{"compound": "zinc manganese fluoride ZnMnF6", "space_group": "R-3", "method": "DFT-PBE", "net magnetic moment μ [Bohr magnetons per atom]": 0.38, "experiment": "saturation moment per atom = 0.359 μB (LiSbF6 type, 4.2 K, magnetization vs 1/H)"}
{"compound": "Sr2MgTeO6", "space_group": "I4/m", "method": "DFT-PBE", "net magnetic moment μ [Bohr magnetons per atom]": 0.00}
{"compound": "Eu-Pt-Bi compound Eu2PtBi", "space_group": "Cmcm", "method": "DFT-r2SCAN", "net magnetic moment μ [Bohr magnetons per atom]": 0.00}
{"compound": "LaAcBiI5", "space_group": "C2/m", "method": "r2SCAN+rVV10", "net magnetic moment μ [Bohr magnetons per atom]": 0.00}
{"compound": "lithium barium tantalum nitride Li3Ba2TaN4", "space_group": "C2/c", "method": "DFT-r2SCAN", "net magnetic moment μ [Bohr magnetons per atom]": 0.00}
{"compound": "Be4SiN4", "space_group": "Pm", "method": "DFT-PBE", "net magnetic moment μ [Bohr magnetons per atom]": 0.00}
{"compound": "potassium sodium oxide KNaO", "space_group": "Fddd", "method": "DFT-PBE", "net magnetic moment μ [Bohr magnetons per atom]": 0.00}
{"compound": "rubidium gold fluoride Rb2AuF4", "space_group": "C2/c", "method": "DFT-r2SCAN", "net magnetic moment μ [Bohr magnetons per atom]": 0.14}
{"compound": "cubic YbF2", "method": "r2SCAN+rVV10", "net magnetic moment μ [Bohr magnetons per atom]": 0.00}
{"compound": "cesium silver iodide CsAg2I3", "space_group": "P-4m2", "method": "r2SCAN+rVV10", "net magnetic moment μ [Bohr magnetons per atom]": 0.00}
{"compound": "NdSbTe", "space_group": "I4/mmm", "method": "DFT-PBE", "remark": "4f moments left out", "net magnetic moment μ [Bohr magnetons per atom]": 0.00}
{"compound": "Y3Al", "space_group": "Pm-3m", "method": "DFT-r2SCAN", "net magnetic moment μ [Bohr magnetons per atom]": 0.36}
{"compound": "V2O2F", "space_group": "I4/mmm", "method": "r2SCAN+rVV10", "net magnetic moment μ [Bohr magnetons per atom]": 0.00}
{"compound": "praseodymium gold silicide PrAu2Si2", "space_group": "I4/mmm", "method": "DFT-PBE", "remark": "4f moments left out", "net magnetic moment μ [Bohr magnetons per atom]": 0.00}
{"compound": "PdLa2H2O2", "space_group": "Cmce", "method": "DFT-r2SCAN", "net magnetic moment μ [Bohr magnetons per atom]": 0.00}
{"compound": "Eu-Cd-Sn compound EuCdSn", "space_group": "P-62m", "method": "r2SCAN+rVV10", "remark": "the magnetic order is undecided", "net magnetic moment μ [Bohr magnetons per atom]": 2.33}
{"compound": "silver fluoride Ag3F2", "space_group": "R-3", "method": "DFT-HSE06", "net magnetic moment μ [Bohr magnetons per atom]": 0.00}
{"compound": "barium lanthanum platinum oxide BaLa2PtO5", "space_group": "P4/mbm", "method": "DFT-PBE", "net magnetic moment μ [Bohr magnetons per atom]": 0.00}
{"compound": "NbCo3B2", "space_group": "P6/mmm", "method": "DFT-r2SCAN", "net magnetic moment μ [Bohr magnetons per atom]": 0.00}
{"compound": "sodium lithium arsenide NaLi2As", "space_group": "P6_3/mmc", "method": "DFT-r2SCAN", "net magnetic moment μ [Bohr magnetons per atom]": 0.00}
{"compound": "BaNdCuSe3", "space_group": "Cmcm", "method": "DFT-PBE", "remark": "4f moments left out", "net magnetic moment μ [Bohr magnetons per atom]": 0.00}
{"compound": "potassium sodium zinc oxide KNaZnO2", "space_group": "C2/c", "method": "DFT-r2SCAN", "net magnetic moment μ [Bohr magnetons per atom]": 0.00}
{"compound": "cesium copper fluoride Cs3CuF6", "space_group": "C2/m", "method": "DFT-PBE", "net magnetic moment μ [Bohr magnetons per atom]": 0.00}
{"compound": "potassium sodium copper oxide KNa2CuO2", "space_group": "I4mm", "method": "r2SCAN+rVV10", "net magnetic moment μ [Bohr magnetons per atom]": 0.00}
{"compound": "Mn2Na3Cl5F2", "space_group": "C2/m", "method": "r2SCAN+U", "net magnetic moment μ [Bohr magnetons per atom]": 0.00}
{"compound": "PtI3Cl", "space_group": "Cc", "method": "r2SCAN+rVV10", "net magnetic moment μ [Bohr magnetons per atom]": 0.00}
{"compound": "bismuth rhodium selenide BiRhSe", "space_group": "P2_13", "method": "r2SCAN+rVV10", "net magnetic moment μ [Bohr magnetons per atom]": 0.00}
{"compound": "BaAg2Se2", "space_group": "I4/mmm", "method": "HSEsol", "net magnetic moment μ [Bohr magnetons per atom]": 0.00}
{"compound": "Ba2CdPb", "space_group": "Fm-3m", "method": "r2SCAN+rVV10", "net magnetic moment μ [Bohr magnetons per atom]": 0.00}
{"compound": "sodium nickel indium fluoride NaNi2InF8", "space_group": "C2/m", "method": "r2SCAN+U", "remark": "the magnetic order is undecided", "net magnetic moment μ [Bohr magnetons per atom]": 0.33}
{"compound": "cesium thallium bismuth bromide Cs2TlBiBr6", "space_group": "I4/m", "method": "r2SCAN+rVV10", "net magnetic moment μ [Bohr magnetons per atom]": 0.00}
{"compound": "strontium iron selenide Sr4FeSe5", "space_group": "C2/m", "method": "DFT-r2SCAN", "net magnetic moment μ [Bohr magnetons per atom]": 0.00}